Relaxed structures from a DFT study of these cases:
- a Si vacancy with added 2 H near the interface of pseudomorphic Si0.5Ge0.5 on Si(001)
- a Si vacancy near the interface of pseudomorphic Si0.5Ge0.5 on Si(001)

They can include metastable forms and reference structures, such as a clean host or a free molecule. Learned potentials proposed many of the starting structures, and made any amorphous part.

A periodic cell (Ge60H2Si179, charge -1, net moment 1 μB), relaxed in r2SCAN:
241
Lattice="12.174 0 0 0 12.174 0 0 0 33.1968" pbc="T T T"
Ge 7.914 0.595 0.699
Si 11.594 1.818 0.684
Si 3.049 3.022 0.739
Si 6.68 4.264 0.68
Ge 10.35 5.471 0.674
Ge 1.838 6.671 0.724
Si 5.469 7.964 0.697
Ge 9.121 9.161 0.709
Ge 0.632 10.311 0.71
Si 4.272 11.571 0.735
Ge 0.026 0.021 2.12
Si 3.654 1.208 2.12
Ge 7.253 2.451 2.116
Ge 10.997 3.628 2.107
Si 2.416 4.817 2.12
Ge 6.076 6.108 2.061
Ge 9.786 7.316 2.136
Si 1.229 8.497 2.132
Si 4.894 9.761 2.105
Si 8.482 10.961 2.133
Si 1.863 0.616 3.522
Si 5.445 1.794 3.525
Ge 9.126 3.045 3.528
Si 0.625 4.26 3.527
Ge 4.229 5.478 3.507
Ge 7.898 6.731 3.533
Si 11.634 7.881 3.525
Ge 3.056 9.151 3.517
Si 6.682 10.365 3.518
Ge 10.318 11.559 3.514
Si 6.077 0 4.907
Ge 1.22 2.43 4.949
Ge 4.858 3.622 4.949
Si 0.02 6.067 4.895
Si 3.644 7.307 4.909
Si 7.282 8.565 4.903
Ge 10.989 9.703 4.912
Si 2.463 11.006 4.911
Ge 9.72 1.214 4.996
Ge 8.492 4.875 4.971
Si 7.844 0.621 6.333
Ge 1.839 6.665 6.318
Ge 5.468 7.909 6.297
Ge 9.115 9.095 6.327
Ge 0.64 10.421 6.337
Si 4.261 11.601 6.285
Si 11.57 1.82 6.378
Si 3.031 3.06 6.37
Si 6.679 4.226 6.359
Ge 10.388 5.482 6.353
Ge 3.65 1.22 7.75
Si 7.255 2.42 7.721
Si 10.982 3.63 7.73
Ge 1.196 8.528 7.742
Ge 4.844 9.782 7.707
Ge 8.54 10.992 7.727
Si -0.001 0.041 7.785
Si 2.455 4.854 7.753
Ge 6.074 6.057 7.759
Si 9.711 7.284 7.761
Ge 9.118 3.025 9.082
Si 7.912 6.701 9.128
Si 10.37 11.556 9.142
Si 1.809 0.623 9.161
Si 5.476 1.872 9.151
Ge 0.619 4.244 9.162
Si 4.234 5.451 9.157
Ge 11.516 7.911 9.182
Ge 3.025 9.159 9.184
Ge 6.69 10.376 9.155
Si 4.826 3.649 10.541
Ge 8.506 4.879 10.523
Si 2.391 11.004 10.541
Ge 6.096 0.069 10.58
Ge 9.722 1.189 10.55
Si 1.25 2.416 10.572
Si 0.022 6.085 10.562
Ge 3.646 7.271 10.588
Ge 7.303 8.505 10.569
Si 10.903 9.761 10.554
Ge 10.362 5.504 11.949
Ge 0.57 10.373 11.939
Si 7.923 0.627 12.012
Ge 11.584 1.813 11.969
Si 3.039 3.048 11.954
Ge 6.658 4.234 11.961
Si 1.801 6.649 11.972
Si 5.478 7.893 11.972
Si 9.113 9.195 11.961
Ge 4.203 11.609 11.956
Ge 4.874 9.734 13.345
Si 3.636 1.265 13.357
Si 7.322 2.433 13.379
Ge 10.944 3.663 13.408
Si 2.413 4.846 13.351
Ge 6.051 6.093 13.418
Ge 9.681 7.355 13.367
Ge 1.187 8.495 13.351
Si 8.543 10.989 13.364
Si 12.129 12.159 13.387
Ge 1.8 0.63 14.729
Ge 5.475 1.833 14.78
Si 9.089 3.074 14.78
Si 0.621 4.28 14.76
Si 4.194 5.441 14.772
Si 7.9 6.693 14.8
Ge 11.507 7.977 14.831
Ge 3.041 9.085 14.787
Ge 6.718 10.387 14.777
Si 10.334 11.565 14.775
Si 6.083 0.013 16.206
Ge 9.699 1.23 16.169
Ge 1.207 2.473 16.194
Si 4.856 3.677 16.173
Si 8.505 4.883 16.16
Ge 12.162 6.077 16.188
Si 3.621 7.23 16.163
Ge 7.311 8.518 16.217
Si 10.868 9.801 16.242
Ge 2.399 10.965 16.181
Si 6.685 4.287 17.53
Si 5.417 7.864 17.516
Si 4.246 11.587 17.538
Si 7.887 0.593 17.601
Si 11.54 1.837 17.576
Si 3.073 3.055 17.571
Si 10.302 5.482 17.562
Si 1.826 6.697 17.575
Si 0.548 10.364 17.572
Si 9.06 9.246 17.687
Si 4.737 9.688 18.809
Si 12.157 0.016 18.941
Si 3.679 1.229 18.931
Si 7.29 2.463 18.895
Si 10.935 3.664 18.929
Si 2.439 4.872 18.929
Si 6.073 6.091 18.917
Si 9.715 7.332 18.914
Si 1.177 8.523 18.917
Si 8.34 11.035 19.115
H 5.924 10.053 19.612
Si 1.839 0.613 20.27
Si 5.514 1.815 20.295
Si 9.123 3.022 20.282
Si 0.606 4.258 20.277
Si 4.264 5.474 20.29
Si 7.918 6.661 20.277
Si 11.543 7.902 20.283
Si 3 9.126 20.272
Si 10.311 11.575 20.274
H 7.026 9.595 20.938
Si 6.255 12.082 21.445
Si 1.234 2.435 21.636
Si 4.886 3.646 21.634
Si 8.531 4.845 21.638
Si 0.007 6.084 21.641
Si 3.66 7.309 21.632
Si 10.963 9.749 21.631
Si 2.474 10.97 21.635
Si 9.759 1.215 21.658
Si 7.364 8.4 21.742
Si 4.396 11.565 22.879
Si 7.905 0.599 22.965
Si 11.586 1.83 23
Si 3.066 3.032 22.993
Si 6.707 4.244 23.004
Si 10.358 5.468 23.001
Si 1.84 6.691 22.997
Si 5.479 7.88 23.028
Si 9.18 9.107 23.038
Si 0.632 10.353 22.983
Si 3.7 1.173 24.303
Si 4.893 9.755 24.324
Si 8.534 10.961 24.346
Si 7.328 2.413 24.352
Si 10.974 3.648 24.365
Si 2.451 4.858 24.355
Si 6.093 6.058 24.377
Si 9.776 7.286 24.386
Si 1.233 8.524 24.351
Si 0.018 12.17 24.354
Si 1.864 0.602 25.688
Si 5.492 1.812 25.699
Si 9.144 3.036 25.719
Si 0.626 4.26 25.721
Si 4.268 5.458 25.73
Si 7.929 6.684 25.725
Si 11.597 7.905 25.735
Si 3.069 9.139 25.695
Si 6.712 10.339 25.706
Si 10.359 11.563 25.712
Si 9.755 1.211 27.081
Si 1.243 2.424 27.064
Si 4.882 3.628 27.078
Si 8.538 4.858 27.085
Si 0.025 6.082 27.093
Si 3.665 7.306 27.064
Si 7.316 8.516 27.074
Si 10.969 9.739 27.079
Si 2.451 10.955 27.064
Si 6.1 12.165 27.068
Si 7.921 0.601 28.434
Si 11.589 1.821 28.432
Si 3.057 3.035 28.439
Si 6.707 4.245 28.44
Si 10.363 5.473 28.444
Si 1.85 6.699 28.444
Si 5.488 7.902 28.43
Si 9.139 9.127 28.439
Si 0.627 10.351 28.43
Si 4.273 11.56 28.43
Si 0.025 0 29.798
Si 3.661 1.208 29.799
Si 7.31 2.42 29.806
Si 10.976 3.643 29.8
Si 2.456 4.868 29.799
Si 6.09 6.074 29.794
Si 9.742 7.3 29.8
Si 1.23 8.53 29.797
Si 4.878 9.729 29.786
Si 8.529 10.956 29.801
Si 11.572 7.918 31.148
Si 10.366 11.57 31.149
Si 1.847 0.602 31.174
Si 5.475 1.822 31.169
Si 9.143 3.032 31.157
Si 0.632 4.253 31.157
Si 4.272 5.475 31.174
Si 7.908 6.691 31.158
Si 3.059 9.132 31.16
Si 6.693 10.345 31.153
Si 9.774 1.217 32.522
Si 1.244 2.432 32.536
Si 4.855 3.643 32.542
Si 8.494 4.85 32.506
Si 0.014 6.089 32.49
Si 3.675 7.315 32.525
Si 7.285 8.519 32.515
Si 10.963 9.745 32.502
Si 2.479 10.954 32.534
Si 6.063 12.159 32.519

A periodic cell (Ge60H2Si179, charge -1, net moment 1 μB), relaxed in r2SCAN:
241
Lattice="12.174 0 0 0 12.174 0 0 0 33.1968" pbc="T T T"
Ge 7.908 0.597 0.702
Si 11.588 1.819 0.688
Si 3.044 3.024 0.742
Si 6.673 4.267 0.684
Ge 10.343 5.473 0.679
Ge 1.832 6.673 0.728
Si 5.464 7.966 0.699
Ge 9.115 9.164 0.712
Ge 0.626 10.313 0.713
Si 4.266 11.573 0.736
Ge 0.023 0.023 2.122
Si 3.652 1.209 2.121
Ge 7.25 2.454 2.118
Ge 10.994 3.63 2.11
Si 2.413 4.819 2.122
Ge 6.072 6.111 2.064
Ge 9.783 7.319 2.139
Si 1.226 8.498 2.135
Si 4.891 9.764 2.107
Si 8.479 10.963 2.136
Si 1.862 0.616 3.522
Si 5.444 1.793 3.525
Ge 9.125 3.043 3.53
Si 0.624 4.26 3.528
Ge 4.228 5.478 3.509
Ge 7.897 6.731 3.535
Si 11.633 7.881 3.526
Ge 3.055 9.15 3.517
Si 6.68 10.364 3.519
Ge 10.316 11.558 3.516
Si 6.078 -0.001 4.907
Ge 1.222 2.429 4.948
Ge 4.86 3.62 4.948
Si 0.021 6.067 4.895
Si 3.645 7.307 4.909
Si 7.283 8.565 4.904
Ge 10.99 9.702 4.913
Si 2.464 11.005 4.911
Ge 9.722 1.213 4.997
Ge 8.495 4.874 4.97
Si 7.848 0.617 6.333
Ge 1.841 6.662 6.316
Ge 5.471 7.906 6.296
Ge 9.119 9.093 6.328
Ge 0.643 10.419 6.337
Si 4.264 11.597 6.283
Si 11.573 1.817 6.378
Si 3.035 3.056 6.368
Si 6.684 4.221 6.357
Ge 10.391 5.48 6.352
Ge 3.654 1.215 7.747
Si 7.26 2.416 7.719
Si 10.988 3.628 7.727
Si 2.461 4.851 7.748
Ge 1.202 8.525 7.739
Ge 4.85 9.779 7.706
Ge 8.547 10.989 7.728
Si 0.005 0.039 7.785
Ge 6.082 6.053 7.755
Si 9.718 7.282 7.76
Si 5.482 1.863 9.146
Ge 9.126 3.018 9.079
Si 4.244 5.444 9.149
Si 7.92 6.696 9.124
Si 10.379 11.551 9.142
Si 1.816 0.619 9.16
Ge 0.627 4.24 9.156
Ge 11.526 7.906 9.181
Ge 3.033 9.153 9.181
Ge 6.698 10.369 9.154
Si 4.832 3.64 10.532
Ge 8.516 4.873 10.515
Si 2.401 10.999 10.538
Ge 6.105 0.063 10.578
Ge 9.735 1.185 10.55
Si 1.26 2.416 10.568
Si 0.038 6.079 10.558
Ge 3.661 7.263 10.579
Ge 7.312 8.498 10.566
Si 10.916 9.755 10.554
Ge 6.666 4.221 11.945
Ge 10.376 5.493 11.938
Ge 0.585 10.366 11.939
Si 7.935 0.618 12.007
Ge 11.6 1.807 11.969
Si 3.047 3.048 11.95
Si 1.823 6.638 11.965
Si 5.488 7.886 11.968
Si 9.126 9.185 11.957
Ge 4.213 11.602 11.953
Si 3.641 1.262 13.346
Ge 1.223 8.484 13.34
Ge 4.886 9.728 13.343
Si 7.332 2.428 13.368
Ge 10.958 3.658 13.406
Si 2.433 4.844 13.358
Ge 6.057 6.073 13.401
Ge 9.699 7.339 13.355
Si 8.557 10.98 13.357
Si 12.153 12.155 13.387
Ge 1.825 0.616 14.739
Ge 5.478 1.835 14.758
Si 9.1 3.062 14.771
Si 0.636 4.274 14.761
Si 4.212 5.452 14.784
Si 7.91 6.66 14.77
Ge 11.544 7.95 14.798
Ge 3.062 9.083 14.8
Ge 6.734 10.378 14.772
Si 10.354 11.556 14.762
Si 6.074 0.019 16.178
Ge 9.706 1.216 16.159
Ge 1.212 2.461 16.191
Si 4.864 3.67 16.166
Si 8.515 4.866 16.155
Ge 0.017 6.074 16.191
Si 3.671 7.251 16.191
Ge 7.324 8.476 16.173
Si 10.937 9.778 16.193
Ge 2.447 10.962 16.209
Si 6.691 4.269 17.529
Si 7.881 0.561 17.567
Si 11.541 1.817 17.572
Si 3.077 3.05 17.565
Si 10.322 5.463 17.552
Si 1.859 6.71 17.579
Si 5.461 7.931 17.563
Si 9.131 9.167 17.571
Si 0.58 10.353 17.572
Si 4.311 11.541 17.579
Si 3.654 1.206 18.912
Si 7.29 2.427 18.892
Si 10.938 3.646 18.921
Si 2.45 4.873 18.926
Si 6.095 6.096 18.903
Si 9.756 7.316 18.9
Si 1.273 8.55 18.934
Si 5.11 9.804 18.928
Si 8.279 10.871 18.933
Si 12.107 12.157 18.941
Si 3.179 9.196 20.217
Si 10.201 11.51 20.222
Si 1.804 0.606 20.262
Si 5.455 1.884 20.279
Si 9.115 3.013 20.274
Si 0.606 4.26 20.269
Si 4.271 5.51 20.282
Si 7.941 6.655 20.267
Si 11.591 7.913 20.266
H 6.999 9.516 20.836
H 6.399 11.194 20.824
Si 9.721 1.179 21.619
Si 1.212 2.432 21.629
Si 4.859 3.692 21.645
Si 8.531 4.839 21.633
Si 0.007 6.088 21.633
Si 3.663 7.35 21.615
Si 10.937 9.739 21.609
Si 2.451 10.959 21.613
Si 6.039 0.138 21.723
Si 7.356 8.39 21.726
Si 7.918 0.632 23.03
Si 11.552 1.814 22.977
Si 3.034 3.052 22.995
Si 6.698 4.265 23.006
Si 10.354 5.472 22.994
Si 1.839 6.712 22.979
Si 5.472 7.892 23.025
Si 9.163 9.107 23.027
Si 0.606 10.35 22.96
Si 4.23 11.592 23.023
Si 1.213 8.531 24.341
Si -0.001 12.169 24.342
Si 3.632 1.236 24.379
Si 7.311 2.451 24.384
Si 10.957 3.643 24.351
Si 2.434 4.883 24.351
Si 6.082 6.077 24.384
Si 9.76 7.288 24.382
Si 4.873 9.749 24.354
Si 8.519 10.95 24.358
Si 1.808 0.619 25.724
Si 5.474 1.832 25.726
Si 9.139 3.054 25.733
Si 0.608 4.266 25.712
Si 4.254 5.468 25.731
Si 7.919 6.692 25.731
Si 11.582 7.91 25.73
Si 3.041 9.136 25.706
Si 6.694 10.347 25.722
Si 10.348 11.564 25.713
Si 6.085 0.001 27.08
Si 9.742 1.216 27.083
Si 1.211 2.446 27.084
Si 4.867 3.648 27.095
Si 8.527 4.871 27.098
Si 0.007 6.086 27.089
Si 3.646 7.308 27.073
Si 7.304 8.521 27.083
Si 10.957 9.742 27.081
Si 2.432 10.961 27.071
Si 7.91 0.61 28.44
Si 11.565 1.832 28.447
Si 3.04 3.043 28.448
Si 1.831 6.699 28.448
Si 5.473 7.908 28.434
Si 9.128 9.135 28.444
Si 0.612 10.354 28.437
Si 4.257 11.566 28.436
Si 6.696 4.257 28.451
Si 10.353 5.483 28.452
Si 0.012 0.006 29.803
Si 3.648 1.215 29.804
Si 7.3 2.428 29.812
Si 10.959 3.653 29.812
Si 2.442 4.874 29.809
Si 6.079 6.084 29.803
Si 9.732 7.308 29.807
Si 1.218 8.532 29.801
Si 4.867 9.735 29.79
Si 8.519 10.963 29.805
Si 1.836 0.605 31.178
Si 5.465 1.826 31.172
Si 9.13 3.038 31.166
Si 0.62 4.256 31.166
Si 4.262 5.48 31.179
Si 7.899 6.698 31.165
Si 11.562 7.922 31.155
Si 3.049 9.134 31.162
Si 6.684 10.349 31.156
Si 10.356 11.575 31.155
Si 9.767 1.222 32.527
Si 1.237 2.435 32.541
Si 4.848 3.647 32.546
Si 8.485 4.857 32.513
Si 0.006 6.093 32.496
Si 3.668 7.319 32.529
Si 7.278 8.525 32.519
Si 10.956 9.749 32.507
Si 2.472 10.957 32.537
Si 6.056 12.164 32.521

A periodic cell (Ge60H2Si179, charge -2), relaxed in r2SCAN:
241
Lattice="12.174 0 0 0 12.174 0 0 0 33.1968" pbc="T T T"
Ge 7.908 0.595 0.699
Si 11.588 1.819 0.683
Si 3.043 3.024 0.739
Si 6.671 4.267 0.683
Ge 10.343 5.472 0.674
Ge 1.832 6.672 0.725
Si 5.464 7.966 0.696
Ge 9.116 9.163 0.709
Ge 0.627 10.312 0.71
Si 4.266 11.573 0.734
Ge 0.023 0.023 2.121
Si 3.65 1.209 2.119
Ge 7.249 2.453 2.116
Ge 10.994 3.629 2.108
Si 2.412 4.818 2.121
Ge 6.07 6.111 2.062
Ge 9.783 7.317 2.136
Si 1.226 8.498 2.134
Si 4.89 9.763 2.105
Si 8.478 10.962 2.134
Si 1.861 0.617 3.522
Si 5.442 1.793 3.524
Ge 9.124 3.043 3.529
Si 0.623 4.26 3.528
Ge 4.225 5.478 3.509
Ge 7.896 6.731 3.533
Si 11.632 7.881 3.526
Ge 3.054 9.151 3.518
Si 6.679 10.364 3.518
Ge 10.315 11.558 3.515
Si 6.076 0 4.907
Ge 1.22 2.43 4.949
Ge 4.859 3.621 4.949
Si 0.019 6.067 4.896
Si 3.643 7.307 4.91
Si 7.282 8.564 4.903
Ge 10.988 9.702 4.913
Si 2.463 11.007 4.911
Ge 9.72 1.213 4.997
Ge 8.493 4.874 4.971
Si 7.845 0.618 6.334
Ge 1.839 6.663 6.319
Ge 5.47 7.906 6.297
Ge 9.117 9.092 6.329
Ge 0.641 10.421 6.337
Si 4.262 11.599 6.285
Si 11.571 1.817 6.379
Si 3.033 3.058 6.369
Si 6.681 4.222 6.36
Ge 10.389 5.479 6.354
Si 7.258 2.417 7.722
Si 10.985 3.626 7.731
Ge 1.2 8.528 7.742
Ge 4.848 9.78 7.707
Ge 8.543 10.99 7.73
Si 0.002 0.039 7.787
Ge 3.653 1.218 7.751
Si 2.458 4.851 7.753
Ge 6.079 6.054 7.759
Si 9.715 7.282 7.763
Ge 9.122 3.019 9.084
Si 7.918 6.696 9.13
Si 10.375 11.552 9.145
Si 1.814 0.62 9.163
Si 5.481 1.866 9.152
Ge 0.624 4.239 9.162
Si 4.241 5.445 9.155
Ge 11.523 7.908 9.182
Ge 3.032 9.154 9.185
Ge 6.695 10.371 9.158
Si 4.832 3.643 10.541
Ge 8.512 4.874 10.524
Si 2.398 11 10.541
Ge 6.101 0.065 10.584
Ge 9.728 1.185 10.555
Si 1.257 2.412 10.575
Si 0.031 6.082 10.56
Ge 3.658 7.264 10.585
Ge 7.31 8.499 10.571
Si 10.91 9.757 10.557
Ge 10.372 5.5 11.946
Ge 0.581 10.367 11.939
Si 7.929 0.621 12.016
Ge 11.592 1.81 11.973
Si 3.048 3.041 11.957
Ge 6.664 4.226 11.963
Si 1.815 6.639 11.967
Si 5.487 7.886 11.974
Si 9.121 9.188 11.966
Ge 4.209 11.602 11.959
Ge 1.207 8.483 13.343
Ge 4.886 9.727 13.347
Si 3.647 1.258 13.363
Si 7.33 2.428 13.383
Ge 10.952 3.663 13.41
Si 2.424 4.839 13.354
Ge 6.06 6.084 13.42
Ge 9.691 7.346 13.37
Si 8.553 10.983 13.368
Si 12.14 12.153 13.388
Ge 1.809 0.624 14.734
Ge 5.486 1.822 14.787
Si 9.101 3.068 14.78
Si 0.633 4.273 14.764
Si 4.204 5.434 14.778
Si 7.908 6.681 14.804
Ge 11.531 7.965 14.816
Ge 3.053 9.079 14.79
Ge 6.728 10.379 14.783
Si 10.348 11.56 14.774
Si 6.104 0.005 16.218
Ge 9.699 1.223 16.167
Ge 1.214 2.466 16.202
Si 4.865 3.668 16.179
Si 8.509 4.869 16.167
Ge 12.173 6.072 16.189
Si 3.634 7.226 16.169
Ge 7.331 8.51 16.219
Si 10.897 9.782 16.22
Ge 2.414 10.96 16.187
Si 6.692 4.259 17.545
Si 5.433 7.861 17.521
Si 4.261 11.583 17.546
Si 7.919 0.545 17.617
Si 11.543 1.825 17.576
Si 3.082 3.047 17.579
Si 10.312 5.471 17.563
Si 1.835 6.696 17.581
Si 0.559 10.36 17.571
Si 9.105 9.243 17.657
Si 4.758 9.687 18.821
Si 12.16 0.007 18.948
Si 3.694 1.223 18.942
Si 7.292 2.42 18.906
Si 10.934 3.651 18.93
Si 2.443 4.868 18.934
Si 6.079 6.078 18.918
Si 9.725 7.329 18.902
Si 1.188 8.525 18.924
Si 8.312 10.95 19.11
H 5.968 10.072 19.585
Si 10.289 11.556 20.238
Si 1.841 0.613 20.267
Si 5.52 1.782 20.328
Si 9.118 3.009 20.284
Si 0.604 4.255 20.277
Si 4.264 5.476 20.296
Si 7.924 6.662 20.271
Si 11.545 7.902 20.284
Si 3.011 9.14 20.279
H 7.06 9.611 20.904
Si 6.183 12.021 21.486
Si 9.73 1.186 21.645
Si 1.223 2.429 21.637
Si 4.881 3.636 21.627
Si 8.525 4.841 21.633
Si 0.003 6.082 21.64
Si 3.655 7.315 21.633
Si 10.953 9.755 21.621
Si 2.468 10.98 21.649
Si 7.357 8.411 21.723
Si 4.354 11.61 22.93
Si 7.857 0.594 22.952
Si 11.56 1.819 22.988
Si 3.055 3.034 22.994
Si 6.697 4.245 23.002
Si 10.349 5.468 22.998
Si 1.832 6.695 22.997
Si 5.477 7.897 23.019
Si 9.168 9.113 23.03
Si 0.618 10.357 22.978
Si 3.655 1.191 24.342
Si 7.322 2.41 24.347
Si 1.221 8.53 24.35
Si 4.876 9.768 24.324
Si 8.517 10.968 24.337
Si 0.002 -0.001 24.355
Si 10.96 3.643 24.359
Si 2.442 4.861 24.352
Si 6.082 6.068 24.369
Si 9.766 7.29 24.379
Si 1.828 0.619 25.714
Si 5.48 1.82 25.698
Si 9.13 3.041 25.721
Si 0.612 4.261 25.716
Si 4.26 5.464 25.728
Si 7.919 6.688 25.72
Si 11.585 7.91 25.732
Si 3.059 9.143 25.694
Si 6.7 10.343 25.702
Si 10.342 11.566 25.707
Si 9.744 1.216 27.08
Si 1.213 2.435 27.08
Si 4.873 3.634 27.077
Si 8.529 4.865 27.086
Si 0.013 6.084 27.088
Si 3.652 7.311 27.064
Si 7.306 8.521 27.071
Si 10.956 9.745 27.076
Si 2.437 10.961 27.064
Si 6.088 12.17 27.065
Si 7.91 0.605 28.432
Si 11.566 1.831 28.444
Si 3.045 3.039 28.438
Si 6.698 4.251 28.441
Si 10.352 5.481 28.445
Si 1.837 6.701 28.443
Si 5.478 7.906 28.428
Si 9.129 9.132 28.438
Si 0.615 10.355 28.429
Si 4.263 11.564 28.427
Si 0.014 0.004 29.799
Si 3.652 1.212 29.797
Si 7.301 2.424 29.805
Si 10.957 3.652 29.808
Si 2.446 4.871 29.799
Si 6.082 6.08 29.794
Si 9.735 7.306 29.802
Si 1.219 8.534 29.797
Si 4.869 9.733 29.783
Si 8.52 10.96 29.8
Si 10.357 11.573 31.149
Si 1.837 0.604 31.174
Si 5.466 1.825 31.168
Si 9.129 3.038 31.163
Si 0.622 4.256 31.158
Si 4.264 5.478 31.174
Si 7.9 6.695 31.158
Si 11.564 7.922 31.152
Si 3.051 9.134 31.158
Si 6.685 10.348 31.152
Si 9.767 1.22 32.522
Si 1.237 2.435 32.535
Si 4.848 3.646 32.543
Si 8.483 4.855 32.51
Si 0.007 6.091 32.49
Si 3.668 7.318 32.525
Si 7.278 8.523 32.515
Si 10.957 9.748 32.503
Si 2.473 10.957 32.533
Si 6.056 12.162 32.518
